Calculated properties

a Si dangling bond (backed by three O) near the interface of SiO2 on the polar faces of 4H-SiC, 4.6 Å into the amorphous SiO2 from interface 1, the Si face, (0001), of 4H-SiC against SiO2, total charge 0, reaction: Si• + NH3 → Si-NH2 + H
functional: LC-ωPBE + transition-state theory with a kT/h prefactor
remark: one path at one site in one model; the bonds that change differ from those named; not checked against measurements
log10 of the zero-point-corrected reverse rate per second (at 125 °C): 2.4
log10 of the zero-point-corrected reverse rate per second (at 400 °C): 6.9

V_O defect in the interface region of a-Al2O3 on a-SiO2, 2.1 Å into the amorphous Al2O3 from interface 1, total charge +1, reaction: H in the O vacancy → the vacancy + H on a nearby anion
functional: HISS + transition-state theory with a kT/h prefactor
remark: one path at one site in one model; the products have a lower arrangement; not checked against measurements
log10 of the zero-point-corrected reverse rate per second (at 125 °C): 8.3
log10 of the zero-point-corrected reverse rate per second (at 400 °C): 10.4

Si dangling bond (backed by two O and one Ge) near the interface of SiO2 on Ge(001), 1.1 Å into the amorphous SiO2 from interface 2, total charge +1, reaction: Si-H + H on an anion → bare Si + H2
functional: HSE06 + transition-state theory with a kT/h prefactor
remark: one path at one site in one model; the bonds that change differ from those named; this method missed its lab check
log10 of the zero-point-corrected reverse rate per second (at 125 °C): -3.1
log10 of the zero-point-corrected reverse rate per second (at 400 °C): 3.7

regular Si-O bond near the interface of SiO2 on Si0.5Ge0.5(001) strained to Si, 0.6 Å into the Si0.5Ge0.5 from interface 1, total charge 0, reaction: Si-O + H2 → Si-H + H-O
functional: RPBE + transition-state theory with a kT/h prefactor
remark: one path at one site in one model; not checked against measurements
log10 of the zero-point-corrected reverse rate per second (at 125 °C): 6.9
log10 of the zero-point-corrected reverse rate per second (at 400 °C): 9.6

oxygen atom at a regular site near the amorphous HfO2/amorphous In3GaZn2O8 interface, 0.4 Å into the amorphous HfO2 from interface 1, total charge +1, reaction: O-H → H on another O, sought towards the channel's middle
functional: r2SCAN + transition-state theory with a kT/h prefactor
remark: one path at one site in one model; not checked against measurements
log10 of the zero-point-corrected reverse rate per second (at 125 °C): 9.3
log10 of the zero-point-corrected reverse rate per second (at 400 °C): 11.0

Si dangling bond back-bonded to one Ge, one O and one Si near the interface of HfO2/SiO2 on Si0.5Ge0.5(001) pseudomorphically strained to Si, 0.7 Å into the Si0.5Ge0.5 from interface 1, the upper (001) face of Si0.5Ge0.5 against SiO2, total charge 0, reaction: Si• + H2O → Si-OH + H
functional: HISS + transition-state theory with a kT/h prefactor
remark: one path at one site in one model; the released atom ends up bonded, not free; the products have a lower arrangement; not checked against measurements
log10 of the zero-point-corrected reverse rate per second (at 125 °C): 0.7
log10 of the zero-point-corrected reverse rate per second (at 400 °C): 5.9

dangling bond on an As atom back-bonded to two Ga atoms close to the As-terminated GaAs(001)/Al2O3 interface, 0.7 Å into the GaAs from interface 1, the upper As-terminated (001) face of GaAs against Al2O3, total charge +1, reaction: As-H + H in a bond of the channel → bare As + H2
functional: HSE06 + transition-state theory with a kT/h prefactor
remark: one path at one site in one model; the bonds that change differ from those named; an end point may not be fully relaxed; more than one step, with one saddle converged; not checked against measurements
log10 of the zero-point-corrected reverse rate per second (at 125 °C): -6.1
log10 of the zero-point-corrected reverse rate per second (at 400 °C): 1.9

an O vacancy near the interface of SiO2 on Si(001) (model 2), 1.4 Å into the amorphous SiO2 from interface 1, total charge 0, reaction: Si-Si + H2O → Si-OH + H-Si
functional: HISS + transition-state theory with a kT/h prefactor
remark: one path at one site in one model; not checked against measurements
log10 of the zero-point-corrected reverse rate per second (at 125 °C): -18.6
log10 of the zero-point-corrected reverse rate per second (at 400 °C): -5.5

near-interface N-Ga3 dangling bond for Al2O3 on GaN(0001), 1.0 Å into the GaN from interface 2, the N face, (000-1), of GaN against Al2O3, total charge 0, reaction: N• + H2 → N-H + H
functional: LC-ωPBE + transition-state theory with a kT/h prefactor
remark: one path at one site in one model; not checked against measurements
log10 of the zero-point-corrected reverse rate per second (at 125 °C): 4.8
log10 of the zero-point-corrected reverse rate per second (at 400 °C): 8.4

Si dangling bond back-bonded to three Si atoms near the Si2N2O/Si(001) interface, 1.0 Å into the Si from interface 2, total charge 0, reaction: Si• + H2 → Si-H + H
functional: HISS + transition-state theory with a kT/h prefactor
remark: one path at one site in one model; the released atom ends up bonded, not free; an end point may not be fully relaxed; the path dips below its end; the same calculation in HSE06 missed its lab check
log10 of the zero-point-corrected reverse rate per second (at 125 °C): 2.9
log10 of the zero-point-corrected reverse rate per second (at 400 °C): 7.2

dangling bond on a Ge atom bound to three Si atoms in the vicinity of the unstrained Si0.75Ge0.25(001)–SiO2 interface, 0.5 Å into the Si0.75Ge0.25 from interface 2, total charge +1, reaction: Ge-H + H in a bond of the channel → bare Ge + H2
functional: HSE06 + transition-state theory with a kT/h prefactor
remark: one path at one site in one model; this method missed its lab check
log10 of the zero-point-corrected reverse rate per second (at 125 °C): 3.0
log10 of the zero-point-corrected reverse rate per second (at 400 °C): 7.3

regular Si-O bond near the interface of HfO2/SiO2 on Si0.75Ge0.25(001) strained to Si, 0.5 Å into the amorphous SiO2 from interface 1, the upper (001) face of Si0.75Ge0.25 against SiO2, total charge 0, reaction: Si-O + NH3 → Si-NH2 + H-O
functional: r2SCAN+rVV10 + transition-state theory with a kT/h prefactor
remark: one path at one site in one model; the products have a lower arrangement; not checked against measurements
log10 of the zero-point-corrected reverse rate per second (at 125 °C): 8.9
log10 of the zero-point-corrected reverse rate per second (at 400 °C): 10.7